Computed values

compound, case, functional, remark, result
amorphous InGaZnO₄ cooled from the melt at 3 K/ps, hydroxyl's O at interstitial H (charge +1), LAK ΔSCF on r2SCAN geometries, "a learned potential made the glass; without the cell's charged background, about 0.2 eV higher per unit of positive charge; some sites include a lasting rearrangement of the glass", "mean O 1s binding-energy shift of the 3 sites coordinated by 1 In and 1 Zn, referenced to the mean for O in the defect-free film 1.12 eV; mean O 1s binding-energy shift of the 4 sites coordinated by 1 In and 2 Zn, referenced to the mean for O in the defect-free film 1.41 eV"
TaN(001)/m-HfO₂(001)/TaN(001) stack, O atom (bonded to 4 Hf at 2.16 to 2.30 Å; 4.6 Å into the monoclinic HfO2(001) from the electrode's outer plane) in a stack, r2SCAN ΔSCF, "atoms' shifts narrowly missed their lab check; one small model of the interface; the stack has a lower, rebuilt form; the shift's zero is unsure by a few tenths of an eV", "O 1s BE shift (reference: mean peak position in monoclinic HfO₂(001), 3–5.5 Å from the metal) -0.05 eV"
"In-Ga-Zn oxide (amorphous, 2:2:1 metal atomic ratio)", "O atom (neighbours Ga at 1.82 Å (which has 4 O), Ga at 1.86 Å (4 O), In at 2.16 Å (4 O); 2.82 Å from the defect) at interstitial H (charge -1; as H on metal; nearest metals In at 1.7 Å, Ga at 2.5 Å, Ga at 2.6 Å, Zn at 3.2 Å and Ga at 3.3 Å)", LAK ΔSCF on r2SCAN geometries, "not checked against measurements; a learned potential made the glass; usually not the lowest form at this charge; includes a lasting rearrangement of the glass; without the cell's charged background, about 0.2 eV higher per unit of positive charge", O 1s core-level binding energy shift relative to the O average in the defect-free film 0.01 eV
α-cristobalite SiO2(101) with 2.4 OSiMe3 and 2.4 OH per nm², "O atom (in C2H4O2; bonded to C, and to Si of the surface; accepting an H bond from O) of reacted acetic acid (turned into C3H7O2 (with CH3 from the slab, on Si)), coverage 0.61 per nm²", PBEsol ΔSCF on r2SCAN+rVV10 geometries, not checked against measurements; one of several forms of this termination; other products may be lower, O 1s core-level shift with respect to C-bound O in gaseous AcOH -1.32 eV
"In-Ga-Zn oxide (amorphous, 3:2:1 metal atomic ratio)", "O atom (neighbours In at 2.13 Å (which has 4 O), In at 2.25 Å (5 O), In at 2.27 Å (5 O), In at 2.39 Å (6 O), In at 2.63 Å (4 O); 3.08 Å from the defect) at an O vacancy holding one H (charge -1; as H on metal; the missing O was bonded to 2 In and 1 Zn; nearest metals In at 2.0 Å, Zn at 2.3 Å, In at 2.5 Å, Ga at 2.8 Å and Ga at 3.4 Å)", HSE06 ΔSCF on r2SCAN geometries, "not checked against measurements; a learned potential made the glass; it may ionize in a larger cell; metals trap two of the electrons, and in HSE06 such forms are almost never as stable as charge +1; without the cell's charged background, about 0.2 eV higher per unit of positive charge", O 1s core-level binding energy shift relative to the O average in the defect-free film -0.63 eV
Al₀.₂₅Ga₀.₇₅N/SiO₂ heterostructure formed on the polar surfaces of Al₀.₂₅Ga₀.₇₅N, O atom (bonded to 1 Si at 1.59 Å and 1 Ga at 1.78 Å with an angle of 125°; 1.0 Å into the amorphous SiO2 from the interface at the metal face (0001) of Al0.25Ga0.75N) in a stack, r2SCAN ΔSCF on HSE06 geometries, atoms' shifts narrowly missed their lab check; one small model of the interface, O 1s CLS vs. mean BE inside a-SiO₂ -1.55 eV
SiO2 on Si(001) (model 2), O atom (bonded to 3 Si at 1.77 to 1.80 Å; 1.8 Å from the defect's centre; 0.1 Å into the amorphous SiO2 from the interface) at a Si dangling bond (backed by three O) (charge +1; 1.5 Å into the amorphous SiO2 from the interface) in a stack, HSE06 ΔSCF, atoms' shifts narrowly missed their lab check; one small model of the interface, O 1s binding energy shift relative to the average inside the defect-free amorphous SiO₂ 1.30 eV